Computed values

Mo₃WSe₂S₆ (#160) was studied in HSE06+D3, where its total magnetic moment per atom equals 0.00 Bohr magnetons per atom. lanthanum bismuth oxide (La₂BiO₂) (#72) was studied in r2SCAN+rVV10, where its total magnetic moment per atom equals 0.00 Bohr magnetons per atom. TlF (thallium(I) fluoride) (#63) was studied in rev-vdW-DF2, where its total magnetic moment per atom equals 0.00 Bohr magnetons per atom. Within r2SCAN+rVV10, W₁₁Ga₆Te₆S₂₂ (#174) is found to have a total magnetic moment per atom of 0.00 Bohr magnetons per atom. W5Te2Se2S6 (P-6) was studied in HSE06+D3, where its total magnetic moment per atom equals 0.00 Bohr magnetons per atom. Within r2SCAN, HfCaSi₂O₇ (#5) is found to have a total magnetic moment per atom of 0.00 Bohr magnetons per atom. intermetallic PdPtBe₄ (#216) was studied in r2SCAN, where its total magnetic moment per atom equals 0.00 Bohr magnetons per atom. Within r2SCAN, inverse spinel magnesium orthostannate (#74) is found to have a total magnetic moment per atom of 0.00 Bohr magnetons per atom. gallium molybdenum oxide (Ga₆MoO₁₂) (#148) was studied in r2SCAN, where its total magnetic moment per atom equals 0.00 Bohr magnetons per atom. magnesium tantalum nitride (MgTa₂N₄) (#63) was studied in HSE06, where its total magnetic moment per atom equals 0.00 Bohr magnetons per atom. Within r2SCAN, Be2PdO3 (P42/mmc) is found to have a total magnetic moment per atom of 0.00 Bohr magnetons per atom. niobium gallium carbide (Nb₃GaC) (#63) was studied in r2SCAN, where its total magnetic moment per atom equals 0.00 Bohr magnetons per atom. Within r2SCAN+rVV10, Nb₂O₃F₃ (#166) is found to have a total magnetic moment per atom of 0.00 Bohr magnetons per atom. Within r2SCAN, titanium ruthenium aluminum silicide (TiRuAl₂Si₂) (#22) is found to have a total magnetic moment per atom of 0.00 Bohr magnetons per atom. Within r2SCAN, silver tantalum telluride (Ag₃TaTe₄) (#215) is found to have a total magnetic moment per atom of 0.00 Bohr magnetons per atom. B4As3P (P-4m2) was studied in HSE06, where its total magnetic moment per atom equals 0.00 Bohr magnetons per atom.